YInGa2O6 (Cm)
functional: GGA-PBE
ΔE$_{f}$: -2.12 eV per atom

MgSnN$_{2}$ (P3m1, trigonal)
functional: vdW-DF-C09
ΔE$_{f}$: -0.52 eV per atom

Y$_{3}$ScO$_{6}$ (R3, rhombohedral)
functional: SevenNet-l3i5 (machine-learned potential)
ΔE$_{f}$: -3.50 eV per atom

Ru$_{2}$NiCu (R3m, rhombohedral)
functional: SCAN
remark: doubtful: it includes the strain energy of another functional's geometry
ΔE$_{f}$: 0.17 eV per atom

Al$_{3}$B$_{5}$N$_{8}$ (Imm2, orthorhombic)
functional: rev-vdW-DF2
ΔE$_{f}$: -0.91 eV per atom

Ca$_{2}$SiO$_{4}$ (P$\bar{3}$m1, trigonal)
functional: r²SCAN+rVV10
remark: doubtful: it includes the strain energy of another functional's geometry
ΔE$_{f}$: -3.28 eV per atom
experiment: Ca2SiO4 (β (larnite), P21/c): formation enthalpy -2255 kJ/mol, or -3.339 eV/atom (298.15 K)

TiSiO4 (C2)
functional: GGA-PBEsol
ΔE$_{f}$: -2.92 eV per atom

HgSWO$_{6}$ (P$\bar{4}$2$_{1}$m, tetragonal)
functional: GGA-PBE
remark: doubtful: it includes the strain energy of another functional's geometry
ΔE$_{f}$: -1.18 eV per atom